DFT results

BaAlSi4O3N5 in Cmc21, orthorhombic by DFT (r2SCAN) => C11 325 GPa, C12 60.6 GPa, C13 93.8 GPa, C22 223 GPa, C23 107 GPa, C33 294 GPa
Cd5(BO3)3F in Cm, monoclinic by DFT (r2SCAN) => C46 4.5 GPa
CaZnOS in Cmc21, orthorhombic by DFT (r2SCAN) => C11 145 GPa, C12 62.7 GPa, C13 34.5 GPa, C22 124 GPa, C23 46.1 GPa, C33 145 GPa
Zn2TeS in P-4m2 by DFT (r2SCAN) => C11 110 GPa, C12 26.9 GPa, C13 48.4 GPa, C33 84.4 GPa, C44 38.2 GPa, C66 18.9 GPa
Eu2GeS4 in P21 by r²SCAN and HSE06 => C46 -1.7 GPa
LuY15O24 in C2, monoclinic by DFT (r2SCAN) => C44 76.1 GPa, C55 55.7 GPa, C66 74.2 GPa, C15 0.1 GPa, C25 0.0 GPa, C35 -0.1 GPa
ZnIn2Se2S2 in C2 by r²SCAN+rVV10 and r²SCAN => C44 28.9 GPa, C55 10.1 GPa, C66 27.8 GPa, C15 -0.4 GPa, C25 -0.1 GPa, C35 1.1 GPa
AgCdInS3 in Cm by r²SCAN+rVV10 and r²SCAN => C46 -5.6 GPa
Lu3Y13O24 in C2, monoclinic by DFT (r2SCAN) => C11 246 GPa, C12 114 GPa, C13 94.7 GPa, C22 227 GPa, C23 115 GPa, C33 247 GPa
AlAsS4 in I222, orthorhombic by r²SCAN+rVV10 and r²SCAN => C11 126 GPa, C12 0.1 GPa, C13 7.3 GPa, C22 12.5 GPa, C23 10.7 GPa, C33 14.3 GPa
CdBeS2 in Pna21, orthorhombic by DFT (r2SCAN) => C11 116 GPa, C12 58.4 GPa, C13 41.9 GPa, C22 127 GPa, C23 51.6 GPa, C33 145 GPa
Ba2SrBi2 in Cmc21, orthorhombic by r²SCAN+rVV10 and r²SCAN => C44 10.9 GPa, C55 17.7 GPa, C66 19.2 GPa
LaIrSbO6 in P312, trigonal by PBEsol+U => C11 246 GPa, C12 137 GPa, C13 103 GPa, C33 157 GPa, C44 55.4 GPa, C15 19.2 GPa
Cu3VO6 in Cmc21, orthorhombic by r²SCAN and HSE06 => C44 19.6 GPa, C55 36.5 GPa, C66 21.8 GPa
Ag2Ga2Se3S in C2, monoclinic by DFT (r2SCAN) => C46 -1.9 GPa
SrCrIrO6 in P312, trigonal by r²SCAN+U and HSE06 => C11 217 GPa, C12 112 GPa, C13 62.6 GPa, C33 110 GPa, C44 40.0 GPa, C15 -18.5 GPa
RbB5O6(OH)4·2H2O in Aea2, orthorhombic by r²SCAN+rVV10 and r²SCAN => C11 83.0 GPa, C12 7.2 GPa, C13 10.2 GPa, C22 42.7 GPa, C23 29.8 GPa, C33 33.4 GPa
bertrandite (Be4Si2O7(OH)2) by DFT (r2SCAN) => C44 95.8 GPa, C55 59.3 GPa, C66 64.8 GPa
3R-MoTe2 in R3m by r²SCAN+rVV10 and r²SCAN => C11 128 GPa, C12 33.4 GPa, C13 13.9 GPa, C33 37.6 GPa, C44 15.1 GPa, C14 3.5 GPa
RbSnIO6 in P6322, hexagonal by DFT (r2SCAN) => C11 156 GPa, C12 84.7 GPa, C13 18.5 GPa, C33 45.6 GPa, C44 13.7 GPa
Sn2P2Se6 in Pc by r²SCAN+rVV10 and r²SCAN => C46 -1.2 GPa
Mg4TeSe2S in P-4m2, tetragonal by r²SCAN+rVV10 and r²SCAN => C11 78.2 GPa, C12 29.6 GPa, C13 43.6 GPa, C33 56.2 GPa, C44 23.3 GPa, C66 11.5 GPa
MnIn2HfO6 in R3, rhombohedral by r²SCAN+U and HSE06 => C15 -0.6 GPa
ZrP2Se6 in R3, rhombohedral by r²SCAN+rVV10 and r²SCAN => C15 2.6 GPa